{"compound": "zincblende MgSe (100) surface", "space_group": "F-43m", "system": "terminated by half a layer of Mg, with Se beneath", "method": "r²SCAN+rVV10", "surface energy [J/m2]": 0.95}
{"compound": "Sr2Ca3Ag2 (100) surface", "space_group": "C2/m", "system": "terminated by half a layer of Ca, with Ca and SrAg beneath", "method": "r²SCAN", "surface energy [J/m2]": 0.48}
{"compound": "EuGa (001) surface", "space_group": "C2/m", "system": "Eu-terminated, with Eu and 2 Ga beneath", "method": "r²SCAN", "surface energy [J/m2]": 0.72}
{"compound": "YbZnIn", "space_group": "P63/mmc", "system": "(0001) surface, ending in half a plane of Yb over ZnIn", "method": "r²SCAN", "surface energy [J/m2]": 0.94}
{"compound": "Ni2ZnGe (111) surface", "space_group": "Fm-3m", "system": "terminated by half a layer of Zn, with Ni beneath", "method": "r²SCAN", "surface energy [J/m2]": 1.51}
{"compound": "Cu2(PO4)F (10-1) surface", "space_group": "C2/c", "system": "O-terminated, with CuO beneath", "method": "r²SCAN", "surface energy [J/m2]": 0.58}
{"compound": "Ba15SrCa4 (115) surface", "space_group": "P4/mmm", "system": "Ba15SrCa4-terminated, with Ba15SrCa4 beneath", "method": "r²SCAN", "surface energy [J/m2]": 0.31}
{"compound": "RhBO3 (10-14) surface", "space_group": "R-3c", "system": "O-terminated, with RhBO beneath", "method": "r²SCAN", "surface energy [J/m2]": 1.41}
{"compound": "Zr7P4", "space_group": "C2/m", "system": "(010) surface, ending in Zr7P4 over Zr7P4", "method": "r²SCAN", "surface energy [J/m2]": 1.99}
{"compound": "C12H8Cl2N4Ni (001) surface", "space_group": "P21/c", "system": "N-terminated, with C beneath", "method": "r²SCAN+rVV10", "surface energy [J/m2]": 0.17}
{"compound": "BaW2O6 (021) surface", "space_group": "C2/m", "system": "terminated by 2 O, with W beneath", "method": "r²SCAN+U", "surface energy [J/m2]": 0.65}
{"compound": "GdVO3 (100) surface", "space_group": "Pnma", "system": "terminated by 2 O, with Gd beneath", "method": "r²SCAN+U", "surface energy [J/m2]": 1.47}
{"compound": "Sr6Co(CN2)2N3 (010) surface", "space_group": "P21212", "system": "terminated by half a layer of N, with C beneath", "method": "r²SCAN", "surface energy [J/m2]": 0.70}
{"compound": "Sr6YFe(BO3)6", "space_group": "R-3", "system": "(11-20) surface, ending in SrO over Sr", "method": "r²SCAN+U", "surface energy [J/m2]": 1.01}
{"compound": "Pb2As3O6Br (102) surface", "space_group": "P21/m", "system": "Pb-terminated, with O beneath", "method": "r²SCAN", "surface energy [J/m2]": 0.33}
{"compound": "RbSbF6 (10-11) surface", "space_group": "R-3", "system": "terminated by half a layer of Rb, with F beneath", "method": "r²SCAN", "surface energy [J/m2]": 0.23}
{"compound": "1T'-TaTe2", "space_group": "C2/m", "system": "(20-1) surface, ending in Te over Te and Te", "method": "r²SCAN+rVV10", "surface energy [J/m2]": 0.22}
{"compound": "BaPd3Cu2 (10-11) surface", "space_group": "P6/mmm", "system": "terminated by half a layer of Pd, with Cu beneath", "method": "r²SCAN", "surface energy [J/m2]": 1.35}
{"compound": "B2 NiAl", "space_group": "Pm-3m", "system": "(111) surface, ending in half a plane of Ni over Al", "method": "r²SCAN", "surface energy [J/m2]": 2.12}
{"compound": "TiSi2O6 (11-1) surface", "space_group": "C2/c", "system": "O-terminated, with Si beneath", "method": "r²SCAN", "surface energy [J/m2]": 1.08}
{"compound": "Ba3Zn2As4 (010) surface", "space_group": "C2/m", "system": "Ba3Zn2As4-terminated, with Ba3Zn2As4 beneath", "method": "r²SCAN+rVV10", "surface energy [J/m2]": 0.85}
{"compound": "C18H16CdN14O2 (01-1) surface", "space_group": "P-1", "system": "H2N-terminated, with HN beneath", "method": "r²SCAN+rVV10", "surface energy [J/m2]": 0.21}
{"compound": "Sr2Cu(PO4)2", "space_group": "C2/m", "system": "(001) surface, ending in O over O and Sr", "method": "r²SCAN", "surface energy [J/m2]": 0.44}
{"compound": "BaYCuS3 (011) surface", "space_group": "Cmcm", "system": "Cu-terminated, with S beneath", "method": "r²SCAN", "surface energy [J/m2]": 0.59}